Computed values

* NbNi12Zn3 [P4/mmm]: DFT-r2SCAN occupation n_4d per Nb atom 4.4, Nb 4d-band center vs. E$_F$ (occupied states) -3.49 eV, occupation n_3d per Ni atom 8.9, Ni 3d-band center vs. E$_F$ (occupied states) -1.96 eV, occupation n_3d per Zn atom 10, Zn 3d-band center vs. E$_F$ (occupied states) -7.23 eV
* CsCrMoF6 [C2/c]: r2SCAN+U occupation n_2p per F atom 5.7, occupied F 2p band center relative to the valence band maximum -5.96 eV
* orthorhombic CdO$_4$S [Cmcm]: DFT-r2SCAN occupation n_4d per Cd atom 10, occupied Cd 4d band center relative to the valence band maximum -6.18 eV, occupation n_3p per S atom 1.2, occupied S 3p band center relative to the valence band maximum -6.27 eV, occupation n_2p per O atom 5.0, occupied O 2p band center relative to the valence band maximum -3.13 eV
* monoclinic Au$_5$Cu [C2/m]: DFT-r2SCAN occupation n_3d per Cu atom 9.8, Cu 3d-band center vs. E$_F$ (occupied states) -2.33 eV, occupation n_5d per Au atom 9.8, Au 5d-band center vs. E$_F$ (occupied states) -4.42 eV
* monoclinic Co$_3$O$_{13}$P$_3$Sr [P2$_1$/m]: r2SCAN+U occupation n_3d per Co atom 6.8, occupied Co 3d band center relative to the valence band maximum -4.07 eV, occupation n_3p per P atom 1.0, occupied P 3p band center relative to the valence band maximum -5.18 eV, occupation n_2p per O atom 5.1, occupied O 2p band center relative to the valence band maximum -2.99 eV
* monoclinic HO$_6$Ti$_2$V [P2$_1$/c]: r2SCAN+U occupation n_3d per Ti atom 1.9, occupied Ti 3d band center relative to the valence band maximum -4.90 eV, occupation n_3d per V atom 3.1, occupied V 3d band center relative to the valence band maximum -2.20 eV, occupation n_2p per O atom 4.9, occupied O 2p band center relative to the valence band maximum -4.24 eV
* trigonal BrI$_6$Nb$_3$Te [P3m1]: r2SCAN+rVV10 occupation n_5p per I atom 5.1, occupied I 5p band center relative to the valence band maximum -2.98 eV, occupation n_4p per Br atom 5.4, occupied Br 4p band center relative to the valence band maximum -3.38 eV
* C13H19NO7 [P21]: r2SCAN+rVV10 occupation n_2p per N atom 3.0, occupied N 2p band center relative to the valence band maximum -5.97 eV
* tetragonal AuNiTaTi [P4mm]: DFT-r2SCAN occupation n_3d per Ti atom 2.9, Ti 3d-band center vs. E$_F$ (occupied states) -1.89 eV, occupation n_5d per Ta atom 4.1, Ta 5d-band center vs. E$_F$ (occupied states) -2.42 eV, occupation n_3d per Ni atom 8.8, Ni 3d-band center vs. E$_F$ (occupied states) -2.10 eV
* beta-Cl$_2$O$_3$SeZn$_2$: r2SCAN+rVV10 occupation n_3d per Zn atom 10, occupied Zn 3d band center relative to the valence band maximum -4.46 eV, occupation n_4p per Se atom 2.1, occupied Se 4p band center relative to the valence band maximum -4.87 eV, occupation n_3p per Cl atom 5.7, occupied Cl 3p band center relative to the valence band maximum -1.33 eV
* cubic pyrochlore Ge$_2$O$_7$Sc$_2$: DFT-r2SCAN occupation n_2p per O atom 5.0, occupied O 2p band center relative to the valence band maximum -2.59 eV
* cubic ordered K$_{0.25}$Na$_{0.75}$PaO$_3$ [Im$\bar{3}$]: DFT-r2SCAN occupation n_3p per K atom 5.9, occupied K 3p band center relative to the valence band maximum -11.83 eV, occupation n_6d per Pa atom 1.6, occupied Pa 6d band center relative to the valence band maximum -2.79 eV, occupation n_5f per Pa atom 1.5, occupied Pa 5f band center relative to the valence band maximum -1.56 eV